Simulation summary

We ran DFT (LDA) on the neutral point defect V_P in pyrite platinum diphosphide (cell size N_atoms = 24) (remark: doubtful: the moment doesn't fit the electron count, so bands are partly filled on this k-mesh) and found that its net spin magnetisation per cell is 0.632 μB and its maximum local spin moment is 0.148 μB.
When the point defect Pt_Li in Br4 Li2 Mn1 (space group Cmmm) (1 out of 8) is calculated with DFT (LDA), the net spin magnetisation per cell is 21 μB and the maximum local spin moment is 4.603 μB.
When the neutral point defect Ga_La (6-fold site) in Ga2 La5 Sn1 (space group I4/mcm) (cell size N_atoms = 32) is calculated with r2SCAN+SOC, the mean density of states in a window of roughly ±0.4 eV centred on E_F is 0.837 states/eV per atom.
When MnCoPd3Ni3 (space group P4mm) is calculated with DFT-PBEsol, the lattice parameter along the a axis is 3.700 angstrom and the c lattice constant is 7.244 angstrom.
When the point defect Sb_Pb in Pb1 Pd1 Ti1 (space group F-43m) (1 out of 8) is calculated with DFT-HSE06 (remark: doubtful: it includes the strain energy of another functional's geometry), the substitutional energy is -0.7 eV.
When calcium monoaluminate(0 1 0) (space group P21/m) (film 3.8 angstroms in thickness) is calculated with HSEsol, the ionization potential is 6.4 eV.
When the point defect Mn_Ga (site 1 of 2) in hexagonal digallium trisulfide (1 out of 12) is calculated with DFT-r2SCAN, the substitutional energy is 0.5 eV.
We ran DFT-r2SCAN on the neutral point defect N_i in As2 Au1 Ba1 Pt1 (space group P4/nmm) (cell size N_atoms = 30) and found that its maximum host-atom displacement is 0.759 angstrom.
When Li2PtAl (space group F-43m) is calculated with mBEEF (remark: doubtful), the mean density of states in a window of roughly ±0.4 eV centred on E_F is 0.341 states/eV per atom.
We ran vdW-DF3-opt1 on the point defect Si_Al (next to 4 As) in Al4 As3 Ga2 N3 (space group P3m1) (1 out of 12) and found that its mean density of states in a window of roughly ±0.4 eV centred on E_F is 0.136 states/eV per atom.
We ran DFT-PBEsol on a neutral C vacancy (next to 3 Ta and 3 Ti) in Ta3WTi2C6 (space group P-1) (24-atom cell) and found that its mean density of states in a window of roughly ±0.4 eV centred on E_F is 0.339 states/eV per atom.
When Ga1 Ir1 Rh1 Zn1(1 1 0) (space group F-43m) (film 8.5 angstroms in thickness) is calculated with rev-vdW-DF2, the workfunction is 5.1 eV.
We ran DFT-r2SCAN on the point defect Sc_Ti in B11 TiAg (space group P4/nmm) (1 out of 16) and found that its lattice parameter along the a axis is 2.906 angstrom, its c lattice constant is 8.209 angstrom, its mean distance between the dopant and its 12 nearest neighbours is 2.921 angstrom and its change in average atomic volume is 1.104 %.
When Hf5 Mn1 Rh4 (space group P4/mmm) is calculated with HSEsol (remark: doubtful), the mean density of states in a window of roughly ±0.2 eV centred on E_F is 0.662 states/eV per atom.
We ran DFT-r2SCAN on a neutral Ge vacancy in Sr2Ga2Ge (space group C2/m) (30-atom cell) and found that its mean density of states in a window of roughly ±0.4 eV centred on E_F is 0.429 states/eV per atom.
We ran r2SCAN+D4 on As1 Ga2 In3 Sb4(1 0 0) (space group Imm2) (film 8.9 angstroms in thickness) and found that its computed direct band gap is 0.755 eV.